First-principles data

MACE-MPA-0 (machine-learned potential) gives Ag₃NiBa₂Si₂ (P3m1) a heat of formation of -0.19 eV atom⁻¹.
r2SCAN+D3(BJ) gives ordered HfPtS₃Te₀.₅Se₀.₅ (P1) a heat of formation of -1.06 eV atom⁻¹.
DFT-HSE06 predicts that NbAgN₂ (R-3m) (remark: doubtful) has a heat of formation of -0.37 eV atom⁻¹.
RPA@PBEsol predicts that Co₃Cr (Pmmm) (remark: doubtful: it includes the strain energy of another functional's geometry) has a heat of formation of 0.13 eV atom⁻¹.
DFT-PBEsol predicts that Zn₂Ni₂NbTi (P-3m1) has a heat of formation of -0.30 eV atom⁻¹.
r2SCAN+D3(BJ) gives C₉H₇Sb₃ (P-1) (remark: doubtful: it includes the strain energy of another functional's geometry) a heat of formation of 0.39 eV atom⁻¹.
SevenNet-l3i5 (machine-learned potential) gives NdZnAl (P-62m) a heat of formation of -0.44 eV atom⁻¹.
DFT-PBEsol gives HgMg₅S₄Se₂ (P3m1) a heat of formation of -1.14 eV atom⁻¹.
MACE-MPA-0 (machine-learned potential) gives SnPt₃Sb₂ (Cmcm) a heat of formation of -0.49 eV atom⁻¹.
DFT-PBEsol gives AgAlS₂ (silver aluminum sulfide) (Amm2) a heat of formation of -0.60 eV atom⁻¹.
PET-OMAD-S (machine-learned potential) gives ordered SnZnSe₀.₅Te₁.₅ (R-3m) a heat of formation of -0.25 eV atom⁻¹.
r2SCAN+rVV10 predicts that IrCsS₂ (R3m) has a heat of formation of -0.89 eV atom⁻¹.
MS-B86bl predicts that Mg₄Cd₂Se₃Te₃ (P3m1) has a heat of formation of -0.89 eV atom⁻¹.
DFT-r2SCAN predicts that Ca3Fe2O5Br2 (I4/mmm) has a heat of formation of -2.37 eV atom⁻¹.
DFT-PBEsol gives Ti₂PbCaO₆ (Amm2) a heat of formation of -2.82 eV atom⁻¹.
DFT-HSE06 predicts that PbSrBa₂Te₄ (P2/m) has a heat of formation of -1.61 eV atom⁻¹.
r2SCAN+rVV10 predicts that Al₂MnBa₂O₆ (R-3m) has a heat of formation of -2.77 eV atom⁻¹.
DFT (LDA) predicts that In₂ScS₄ (Imma) (remark: doubtful: it includes the strain energy of another functional's geometry) has a heat of formation of -1.17 eV atom⁻¹.
SCAN+rVV10 gives ReKF₆ (Fm-3m) a heat of formation of -2.49 eV atom⁻¹.
DFT-PBEsol predicts that Be₃Cd₅Se₆Te₂ (R3m) has a heat of formation of -0.45 eV atom⁻¹.
DFT (LDA) gives C₆H₄F₄Br₂N₂ (P-1) a heat of formation of -0.59 eV atom⁻¹.
DFT-r2SCAN predicts that AuScSr₂S₆ (Fm-3m) has a heat of formation of -1.16 eV atom⁻¹.
DFT-r2SCAN predicts that sulvanite NbCu3Te4 (P-43m) has a heat of formation of -0.37 eV atom⁻¹.
PET-OMat-S (machine-learned potential) predicts that Zn2Hg2SSe3 (R3m) has a heat of formation of -0.43 eV atom⁻¹.